Simulation summary

The Vac_O defect in tetragonal HfO2 was studied in r²SCAN with HSE06 band edges (remark: further charges may be stable), where its transition level above valence band (+2/0) equals 4.61 eV and its transition level below conduction band (+2/0) equals 1.76 eV. Within DFT-HSE06, the Vac_Ga–Li_Zn center in InGaZnO4 in P2/m (chemically ordered alloy) (remark: Li_Zn–v_Ga(-3) can rearrange into a lower defect; Li_Zn–v_Ga(-4) can rearrange into a lower defect; Li_Zn–v_Ga(-4) may not be converged; Li_Zn–v_Ga can rearrange into a lower defect) is found to have a transition level above valence band (-3/-4) of 2.43 eV and a transition level below conduction band (-3/-4) of 0.55 eV. Within r²SCAN+rVV10 with HSE06 band edges, the O_P defect in BaP4Te2 in Pnma (4c lattice site at (0.1, 0.25, 0.67) in reduced coordinates) (remark: further charges may be stable) is found to have a transition level above valence band (+1/-1) of 0.71 eV and a transition level below conduction band (+1/-1) of 1.00 eV. Within DFT-r2SCAN, the Si_Ga–Fe_Ga center in β-Ga2O3 is found to have a transition level above valence band (+2/+1) of 0.25 eV and a transition level above valence band (+1/0) of 2.80 eV.